First-principles data

formula; space group; case; theory; remark; result
rhombohedral Re4S4Te3Se; R3m; +1% biaxial strain in the (0001) plane; rev-vdW-DF2; -; "density of states within about 0.4 eV of the Fermi energy 0.111 states/eV per atom; ΔE vs. the undeformed cell 2.263 meV per atom; average in-plane stress (tensile positive) 1.684 GPa"
spinel Ti2MgO4; -; +2% biaxial strain in the (110) plane; LDA; -; "density of states within about 0.4 eV of the Fermi energy 0.591 states/eV per atom; ΔE vs. the undeformed cell 7.099 meV per atom; average in-plane stress (tensile positive) 5.363 GPa"
orthorhombic YSi2 (yttrium disilicide); Fddd; -; HSE06; -; density of states within about 0.4 eV of the Fermi energy 0.360 states/eV per atom
cubic PtNiTa6; Pm-3; -; HSE06; doubtful: the average over energy may be far from the value at the Fermi level itself, and can even change the other way; density of states within about 0.4 eV of the Fermi energy 0.738 states/eV per atom